Task: estimate the DFT (r2SCAN) result for an O atom (bonded to 1 In and 2 Ga; 3.73 Å from the defect) at an O vacancy holding two H (charge +2; as one H on metal and a hydroxyl; the missing O was bonded to 2 Ga and 2 Zn; nearest metals Ga at 1.8 Å, Ga at 1.9 Å, Zn at 2.6 Å, Zn at 3.4 Å and Zn at 3.6 Å) in low-density a-InGaZnO4 (ρ = 5.24 g/cm³) (remark: such values missed their lab check; a learned potential made the glass; includes a lasting rearrangement of the glass).
Answer: quadrupole coupling C_Q of ¹⁷O 5.34 MHz and field-gradient asymmetry η 0.36